First-principles data

Calculations on gaseous GeH3SiHF2 with ωB97X-D3(BJ) yield a dipole moment of 1.62 D.
With rev-vdW-DF2, we obtain for gaseous Cr(CH2tBu)4 (CH2tBu has SMILES CC(C)(C)[CH2-]) (from the crystal with space group Pbca, 8 formula units per primitive cell, an ordered model of a disordered crystal) a dipole moment of 0.00 D and an average Cr-C bond distance of 1.995 Å.
With ωB97X-D3(BJ), we obtain for gaseous RuO(C2H5)F3 a dipole moment of 3.66 D.
With ωB97X-D3(BJ), we obtain for gaseous Sn(CH3S)Cl a dipole moment of 1.08 D.
Calculations on gaseous Fe(C7H9O2)3 (C7H9O2 has SMILES CC(=O)C1=C([O-])CCC1) (from the crystal with space group P21/c, 4 formula units per primitive cell, hypothetical packing copied from the Al analogue) with rev-vdW-DF2 yield a dipole moment of 1.83 D and an average Fe-O bond distance of 2.027 Å.
Calculations on gaseous Mo(C2Me2)(CO)5 (name: (2-butyne)pentacarbonylmolybdenum) with ωB97M-V without VV10//ωB97X-D3(BJ) yield a dipole moment of 4.30 D.
With ωB97X-D3(BJ), we obtain for gaseous Sn(SiF2CH3)(CH3)3 a dipole moment of 2.33 D.
With ωB97X-D3(BJ), we obtain for gaseous Ti(N(CH3)2)CpCl2 a dipole moment of 4.68 D.
Calculations on gaseous Hf(NHtBu)(OMe)3 (name: (tert-butylamido)trimethoxohafnium) with ωB97M-V without VV10//ωB97X-D3(BJ) yield a dipole moment of 0.12 D.
With ωB97X-D3(BJ), we obtain for gaseous Ta(NH2)2I3 a dipole moment of 4.08 D.
With ωB97X-D3(BJ), we obtain for gaseous TiCpCl2F a dipole moment of 4.62 D.
With ωB97M-V without VV10//ωB97X-D3(BJ), we obtain for gaseous Sc(NH2)(OEt)2 (name: amidodiethoxoscandium) a dipole moment of 0.78 D.
Calculations on gaseous RhCl(PF3)4 with ωB97X-D3(BJ) yield a dipole moment of 3.34 D.
With ωB97M-V without VV10//ωB97X-D3(BJ), we obtain for gaseous BMe2(dmae) (name: (2-dimethylaminoethoxy)dimethylborane) a dipole moment of 4.93 D.
With ωB97X-D3(BJ), we obtain for gaseous IrH2Cl(PF3)3 a dipole moment of 3.34 D.
With PBE0-D3(BJ), we obtain for gaseous [Zr(vinyl)4]2 a dipole moment of 2.47 D.
With ωB97X-D3(BJ), we obtain for gaseous In(CH3)I2 a dipole moment of 2.74 D.
With ωB97X-D3(BJ), we obtain for gaseous CoH(CH3)(CO)3 (remark: a species has a lower, rearranged form) a dipole moment of 1.14 D.
Calculations on gaseous Ir(CH2CHCHCH2)Cl with ωB97X-D3(BJ) yield a dipole moment of 4.29 D.
Calculations on gaseous IrCpCl2(CO) with ωB97X-D3(BJ) yield a dipole moment of 7.89 D.
With ωB97X-D3(BJ), we obtain for gaseous MoH2(CH2CHCHCH2)2 a dipole moment of 0.43 D.
With ωB97X-D3(BJ), we obtain for gaseous GeH(OH)3 a dipole moment of 1.49 D.
Calculations on gaseous C10H30O11Si8 (SMILES C[Si]1(C)O[Si]2(C)O[Si]3(C)O[Si](C)(C)O[Si]4(C)O[Si](C)(O2)O[Si](C)(O1)O[Si](C)(O3)O4) (from the crystal with space group Pnna, 8 formula units per primitive cell) with rev-vdW-DF2 yield a dipole moment of 0.53 D, an average Si-O bond distance of 1.642 Å and an average Si-C bond distance of 1.854 Å.
With ωB97X-D3(BJ), we obtain for gaseous RhH(hfac)I(CO) (hfac: hexafluoroacetylacetonate) a dipole moment of 2.22 D.
With scalar-relativistic r²SCAN, we obtain for an isolated Lu⁰–Ta⁰ atom pair (lowest-energy state found, μ > 0 for Ta(δ+) polarity) a dipole moment with the atoms 0.9 Å apart of -0.01 D, a dipole moment with the atoms 1 Å apart of 0.05 D, a dipole moment with the atoms 1.1 Å apart of 0.06 D, a dipole moment with the atoms 1.2 Å apart of -0.02 D, a dipole moment with the atoms 1.3 Å apart of -0.17 D and a dipole moment with the atoms 1.4 Å apart of -0.32 D.
Calculations on gaseous Zr(OH)F3 with ωB97X-D3(BJ) yield a dipole moment of 2.70 D.
Calculations on gaseous Zr(C6H6NO)2(OiPr)2 (C6H6NO has SMILES Cc1cccc([O-])n1) (from the P21/c crystal, 8 f.u. per primitive cell, hypothetical, assumed isostructural with the Ti analogue) with rev-vdW-DF2 yield a dipole moment of 2.83 D, an average Zr-O bond distance of 2.041 Å and an average Zr-N bond distance of 2.383 Å.
With ωB97X-D3(BJ), we obtain for gaseous Sn(CH3)(OH)3 a dipole moment of 0.29 D.
Calculations on gaseous SbMe2(NEtMe) (name: (ethylmethylamido)dimethylantimony) with ωB97M-V without VV10//ωB97X-D3(BJ) yield a dipole moment of 0.66 D.
With rev-vdW-DF2, we obtain for gaseous Ti(C12H14NO)2(NMe2)2 (C12H14NO has SMILES CC([O-])=CC(C)=Nc1ccc(C)cc1) (from the crystal with space group P21/c, 4 formula units per primitive cell, hypothetical packing copied from the Hf analogue) a dipole moment of 2.66 D, an average Ti-O bond distance of 1.955 Å and an average Ti-N bond distance of 2.110 Å.
Calculations on gaseous Cu(SiF2I) with ωB97X-D3(BJ) (remark: a species has a lower, rearranged form) yield a dipole moment of 5.61 D.
Calculations on gaseous MoO(SiH3O)(SiH3)(acac)2 (acac: acetylacetonate) with ωB97X-D3(BJ) (remark: a species has a lower, rearranged form) yield a dipole moment of 1.87 D.